First-principles data

Q: What does HSE06 on r²SCAN geometries give for an O atom (bonded to 4 In at 2.08 to 2.47 Å) in amorphous In-Ga-Zn oxide (In:Ga:Zn = 4:1:1) (defect-free, quenched sample 7) (remark: such values missed their lab check; a learned potential made the glass)?
A: The ¹⁷O quadrupole coupling C_Q (eQV_zz/h) is -2.64 MHz.

Q: What does HSE06 hybrid DFT give for interstitial oxygen near the interface between amorphous HfO2 and the underlying amorphous In3GaZn2O8 (5.4 Å from interface 2 in a-In3GaZn2O8, bonded to 2 O for q = +2 and to 2 In + 1 Zn for q = -2) (remark: one site in one model; a metastable level; the glass itself may hold the carrier; its depth differs with its charge; this method missed its lab check; includes rebonding)?
A: The vertical trap level E_T − E_V(a-In3GaZn2O8) for charge +1 → 0 is 3.05 eV, the energy gained by relaxing the defect in charge state 0 from the geometry of charge state +1 is 2.43 eV and the mass-weighted displacement ΔQ between charge states +1 and 0 is 15.5 amu^½ Å.

Q: What does DFT (PBEsol) give for the band of the bend of CH bonded to two C and two Mo (mixed with the C-C stretch of CH bonded to two C and two Mo; the highest in wavenumber of 5 such; one mode per cell) at the reacting site after the step C5H5* → C5H4* + H* (earlier: Cp is adsorbed alone) on bare Mo(110) (1.1 nm² cell) (remark: such values missed their lab check in r2SCAN+rVV10; the product may have lower forms)?
A: The ν̃_harm is 1090 cm^-1.

Q: What does ωB97X-D3(BJ) give for the reactant complex of the gas-phase ligand exchange Ru(CH2CHCH2)2(cod) + AlCl3 → Ru(CH2CHCH2)(cod)Cl + Al(CH2CHCH2)Cl2 (singlet; cod: 1,5-cyclooctadiene)?
A: The S − S(separated reactants) at 298 K and 1 bar is -164.4 J/(mol K) and the Σq_Hirshfeld (atoms of reactant 1) is 0.33 e.

Task: estimate the harmonic transition-state theory on rev-vdW-DF2 result for the step HCHO* → CH2* + O* on TMM-precovered Ru(0001) (2.9 TMM/nm²) (1.02 nm² cell, tmm: trimethylenemethane) (remark: this method missed its lab check on clean surfaces' barriers; any barrier to entering the layer is left out).
Answer: base-10 logarithm of the reaction probability per incident gas molecule at 300 °C, if not blocked by the layer -4.2

Task: estimate the DD-PBE0 on HSE06 geometries result for a vacancy on the O sublattice neighboring a Zr-on-La substitution (V_O–Zr_La) in hexagonal lanthanum oxide (charge 0, spin 1/2, on the O site with 4 La at a mean 2.39 Å, about Cs symmetry, nucleus: La with 7 O at 2.37 to 2.88 Å, 3.62 Å from the atom with the most spin, mean of 2 alike) (remark: hardly checked against measurements for such a metal; this charge is never the stable one; the orbital term is left out, and may be large; the isotropic part lacks core polarization).
Answer: A_iso(¹³⁹La) -14.1 MHz and lanthanum-139 axial hyperfine parameter b (with A∥ = a + 2b) 2.46 MHz

Q: What does DFT-LDA give for a perovskite SrZrO3 supercell of 8 formula units with 1 Zr replaced by Y and another 1 by Nb (lowest-energy configuration found, zero stress, SG P-1, pseudocubic a ≤ b ≤ c, single-domain, 0 K, strain held fixed) (remark: the same calculation in r2SCAN+rVV10 missed its lab check)?
A: The static relative permittivity ε_r (lowest principal value) is 31.1, the principal static dielectric constant ε_2 (ε_1 ≤ ε_2 ≤ ε_3) is 45.5 and the largest principal component of the total (electronic + ionic) static dielectric tensor is 51.6.

Q: What does r2SCAN meta-GGA give for diffusion of the pair of substitutional W and a vacancy on Rh sites along the Σ3 (111)[1-10] symmetric tilt grain boundary in CsCl-type RhAl (remark: not checked against measurements; a path might leave an antisite behind)?
A: The barrier height for diffusive migration along [1-10] is 2.76 eV, the barrier height for diffusive migration along [11-2] is 2.76 eV, the lowest-direction migration energy relative to bulk is -1.04 eV and the migration barrier in the easiest direction minus the bulk's, plus the segregation energy is -1.91 eV.

Q: What does rev-vdW-DF2 give for a bilayer of GaSe-type GaInS2 (S-Ga-In-S from the bottom) on SnSe2 in AbC BccB stacking (stacking sequence read from the bottom up, capital letters denote anions, lattice-matched by strain) (remark: not checked against measurements)?
A: The VBM relative to the vacuum level above is -6.262 eV and the CBM energy referenced to the top-surface vacuum level is -5.653 eV.

Task: estimate the r2SCAN meta-GGA result for wurtzite AlN with Zn on 8.33% of the cation sites and Ge on 8.33% of the cation sites (stress-free, one quasi-random Al40Zn4Ge4N48 cell, uniform polarization reversal through the layered hexagonal structure) (remark: the same calculation in r2SCAN+rVV10 missed its lab check; real films switch at far lower fields).
Answer: intrinsic coercive field from max. dE/dP along the path, forward switching 34.8 MV/cm and intrinsic coercive field from the maximum slope of the switching path, backward 35.4 MV/cm

Task: estimate the binary-encounter-Bethe (BEB) theory on Hartree-Fock orbitals with an ωB97M-V threshold result for gaseous Te(NEt2)(OH) (name: (diethylamido)(hydroxo)tellurium) (remark: not checked against measurements).
Answer: electron energy E_max at peak ionization cross section 74 eV

Q: What does rev-vdW-DF2 give for the elementary step RhCl3* → RhCl2* + Cl* on the I-precovered (8.2 per nm²) Si-terminated RhSi(011) surface of MnP type, axes b < a < c (cell cross-section 1.58 nm^2) (remark: this method missed its lab check on clean surfaces' barriers; the layer rearranges into a higher form than its reference, and a lower one may exist; the saddle has no imaginary mode on a rigid slab)?
A: The activation barrier relative to the adsorbed reactant is 0.66 eV.

Q: What does HSE06 hybrid DFT give for C replacing O, plus added H, near the interface of an amorphous SiO2 layer on amorphous InGaZnO4 (within non-crystalline InGaZnO4, 2.2 Å from interface no. 2) (remark: one site in one model; the passivant doesn't stay bonded at the defect)?
A: The net spin polarization N↑ − N↓ in charge state +7 is 0.00 μ_B.

Q: What does r²SCAN ΔSCF on HSE06 geometries give for a Ga atom (bonded to 4 O at 1.83 to 1.94 Å; 2.8 Å from the defect's centre; 4.4 Å into the amorphous InGaZn4O7 from the interface) at an O vacancy (charge +2; 2.7 Å into the amorphous InGaZn4O7 from the interface) in a stack of amorphous HfO2 on an amorphous InGaZn4O7 substrate (remark: atoms' shifts narrowly missed their lab check; one small model of the interface; includes a wider rearrangement of the stack)?
A: The Ga 2p BE shift vs. the same atom without the defect is 0.28 eV.

Q: What does LAK on r²SCAN geometries give for a Ga atom (bonded to 5 O; 3.86 Å from the defect) at an O vacancy with one H 2.4 Å away (charge -1; as H on metal; the missing O was bonded to 4 Ga; the metals nearest to the vacant site are Ga at 1.2 Å, Ga at 1.5 Å, Ga at 3.2 Å, Ga at 3.4 Å and Ga at 3.4 Å) in amorphous Ga2O3 (remark: such values missed their lab check; a learned potential made the glass; metals trap two of the electrons)?
A: The ⁷¹Ga NMR quadrupolar coupling parameter C_Q is 14.5 MHz.

Q: What does r2SCAN meta-GGA give for an O atom (bonded to 4 Zn; 2.99 Å from the defect) at interstitial H (charge -1; as H on metal; nearest metals Zn at 1.7 Å, In at 1.9 Å, Zn at 2.7 Å, Zn at 2.8 Å and Zn at 3.0 Å) in amorphous In-Zn oxide (In:Zn = 1:5) (remark: such values missed their lab check; a learned potential made the glass; usually not the lowest form at this charge; includes a lasting rearrangement of the glass)?
A: The ¹⁷O quadrupole coupling C_Q (eQV_zz/h) is 2.64 MHz and the EFG asymmetry parameter η is 0.39.